formula & case & theory & remark & result \\
\hline
glassy Na$_2$Si$_2$O$_5$ & one Ar atom, at one cell's bottleneck, in a ring of 3 Na, 3 Si and 6 O atoms, centred 1.04 Å from the nearest atom of the undisturbed glass, closest contact Ar to Na 2.58 Å & r²SCAN+rVV10 & a learned potential made the glass; bonds of the glass change & diffusion jump length λ 6.2 angstrom; maximum displacement of any glass atom between the initial and final states of the hop 1.4 angstrom; barrier height of that single hop above the higher of its two minima, at coarser numerical settings 0.68 eV; ΔE‡ for that one hop from the deeper to the shallower site (coarser settings) 1.68 eV \\
normal-density amorphous SiO$_2$ generated by bond switching & one NO molecule, at one cell's bottleneck, in a ring of 7 Si and 7 O atoms, centred 2.37 Å from the nearest atom of the undisturbed glass, closest contact N to O 2.50 Å & r²SCAN+rVV10 & the glass is a bond-switching model; the search can miss sites where the gas takes an electron or reacts; one of the path's saddles is unconfirmed, so the barrier may be too low & diffusion jump length λ 6.4 angstrom; maximum displacement of any glass atom between the initial and final states of the hop 0.1 angstrom; barrier height of that single hop above the higher of its two minima, at coarser numerical settings 0.47 eV; ΔE‡ for that one hop from the deeper to the shallower site (coarser settings) 0.53 eV \\
silicon-rich amorphous SiN:H containing 13 at.% hydrogen (modeled as Si$_{52}$N$_{56}$H$_{16}$) & one H2 molecule, at one cell's bottleneck, in a ring of 6 Si and 4 N atoms, centred 1.81 Å from the nearest atom of the undisturbed glass, closest contact H to N 1.81 Å & r²SCAN+rVV10 & the glass is a bond-switching model & diffusion jump length λ 6.3 angstrom; maximum displacement of any glass atom between the initial and final states of the hop 0.2 angstrom; barrier height of that single hop above the higher of its two minima, at coarser numerical settings 0.64 eV; ΔE‡ for that one hop from the deeper to the shallower site (coarser settings) 0.84 eV \\
glassy In$_2$O$_3$ & one H2 molecule, at one cell's bottleneck, in a ring of 4 In and 4 O atoms, centred 1.42 Å from the nearest atom of the undisturbed glass, closest contact H to O 1.79 Å & r²SCAN+rVV10 & a learned potential made the glass; for the intact gas, which may also react with the glass & diffusion jump length λ 3.8 angstrom; maximum displacement of any glass atom between the initial and final states of the hop 0.3 angstrom; barrier height of that single hop above the higher of its two minima, at coarser numerical settings 0.45 eV; ΔE‡ for that one hop from the deeper to the shallower site (coarser settings) 1.30 eV \\
glassy GeSe$_2$ & one Ne atom, at one cell's bottleneck, centred 2.62 Å from the nearest atom of the undisturbed glass, closest contact Ne to Se 2.84 Å & r²SCAN+rVV10 & a learned potential made the glass & diffusion jump length λ 4.5 angstrom; maximum displacement of any glass atom between the initial and final states of the hop 0.5 angstrom; barrier height of that single hop above the higher of its two minima, at coarser numerical settings 0.27 eV; ΔE‡ for that one hop from the deeper to the shallower site (coarser settings) 0.39 eV \\
glassy Zr$_2$Al$_2$O$_7$ & one Ar atom, at one cell's bottleneck, in a ring of 1 Al, 4 Zr and 5 O atoms, centred 1.73 Å from the nearest atom of the undisturbed glass, closest contact Ar to O 2.38 Å & r²SCAN+rVV10 & a learned potential made the glass; bonds of the glass change; a lower path may be missing & diffusion jump length λ 3.3 angstrom; maximum displacement of any glass atom between the initial and final states of the hop 1.2 angstrom; barrier height of that single hop above the higher of its two minima, at coarser numerical settings 0.11 eV; ΔE‡ for that one hop from the deeper to the shallower site (coarser settings) 3.74 eV \\
amorphous As2Se3 & one HF molecule, at one cell's bottleneck, centred 2.54 Å from the nearest atom of the undisturbed glass, closest contact H to Se 2.44 Å & r²SCAN+rVV10 & a learned potential made the glass & diffusion jump length λ 3.8 angstrom; maximum displacement of any glass atom between the initial and final states of the hop 0.4 angstrom; barrier height of that single hop above the higher of its two minima, at coarser numerical settings 0.17 eV; ΔE‡ for that one hop from the deeper to the shallower site (coarser settings) 0.44 eV \\
amorphous SiBCN containing 8 atomic percent hydrogen (modeled as Si$_{28}$B$_{24}$N$_{54}$C$_8$H$_{10}$) & one NO molecule, at one cell's bottleneck, in a ring of 5 Si, 2 B and 7 N atoms, centred 1.27 Å from the nearest atom of the undisturbed glass, closest contact N to H 2.08 Å & r²SCAN+rVV10 & the glass is a bond-switching model; the search can miss sites where the gas takes an electron or reacts; for the intact gas, which may also react with the glass & diffusion jump length λ 6.2 angstrom; maximum displacement of any glass atom between the initial and final states of the hop 0.1 angstrom \\
amorphous CaMgSi2O6 & one H2 molecule, at one cell's bottleneck, in a ring of 4 Ca, 1 Mg, 1 Si and 6 O atoms, centred 1.93 Å from the nearest atom of the undisturbed glass, closest contact H to O 2.01 Å & r²SCAN+rVV10 & a learned potential made the glass & diffusion jump length λ 5.0 angstrom; maximum displacement of any glass atom between the initial and final states of the hop 0.2 angstrom; barrier height of that single hop above the higher of its two minima, at coarser numerical settings 0.73 eV; ΔE‡ for that one hop from the deeper to the shallower site (coarser settings) 0.79 eV \\
glassy Nb$_2$O$_5$ & one triplet O2 molecule, at one cell's bottleneck, in a ring of 8 Nb and 8 O atoms, centred 1.94 Å from the nearest atom of the undisturbed glass, closest contact O to O 2.37 Å & r²SCAN+rVV10 & a learned potential made the glass; bonds of the glass change; the search can miss sites where the gas takes an electron or reacts; a lower path may be missing & diffusion jump length λ 2.4 angstrom; maximum displacement of any glass atom between the initial and final states of the hop 2.8 angstrom; barrier height of that single hop above the higher of its two minima, at coarser numerical settings 1.00 eV; ΔE‡ for that one hop from the deeper to the shallower site (coarser settings) 1.68 eV \\
glassy HfAl$_2$O$_5$ & one Kr atom, at one cell's bottleneck, in a ring of 4 Al, 1 Hf and 5 O atoms, centred 1 Å from the nearest atom of the undisturbed glass, closest contact Kr to O 2.55 Å & r²SCAN+rVV10 & a learned potential made the glass; bonds of the glass change; one of the path's saddles is unconfirmed, so the barrier may be too low; a lower path may be missing & diffusion jump length λ 3.3 angstrom; maximum displacement of any glass atom between the initial and final states of the hop 1.8 angstrom; barrier height of that single hop above the higher of its two minima, at coarser numerical settings 1.08 eV; ΔE‡ for that one hop from the deeper to the shallower site (coarser settings) 2.00 eV \\
glassy TiSi$_2$O$_6$ & one N2 molecule, at one cell's bottleneck, in a ring of 3 Ti, 3 Si and 6 O atoms, centred 2.08 Å from the nearest atom of the undisturbed glass, closest contact N to O 2.59 Å & r²SCAN+rVV10 & a learned potential made the glass & diffusion jump length λ 6.5 angstrom; maximum displacement of any glass atom between the initial and final states of the hop 0.2 angstrom; barrier height of that single hop above the higher of its two minima, at coarser numerical settings 1.11 eV; ΔE‡ for that one hop from the deeper to the shallower site (coarser settings) 1.42 eV \\
glassy WO$_3$ & one H2 molecule, at one cell's bottleneck, centred 3.45 Å from the nearest atom of the undisturbed glass, closest contact H to O 3.09 Å & r²SCAN+rVV10 & a learned potential made the glass; its cells are open ones, with large voids; the top is approximate, as no saddle converged & diffusion jump length λ 2.2 angstrom; maximum displacement of any glass atom between the initial and final states of the hop 0.0 angstrom; barrier height of that single hop above the higher of its two minima, at coarser numerical settings 0.00 eV; ΔE‡ for that one hop from the deeper to the shallower site (coarser settings) 0.04 eV \\
amorphous SiOₓ with x = 1.5 (modelled as Si44O66) & one He atom, at one cell's bottleneck, in a ring of 10 Si and 9 O atoms, centred 2.55 Å from the nearest atom of the undisturbed glass, closest contact He to O 2.58 Å & r²SCAN+rVV10 & the glass is a bond-switching model & diffusion jump length λ 3.5 angstrom; maximum displacement of any glass atom between the initial and final states of the hop 0.0 angstrom; barrier height of that single hop above the higher of its two minima, at coarser numerical settings 0.05 eV; ΔE‡ for that one hop from the deeper to the shallower site (coarser settings) 0.05 eV \\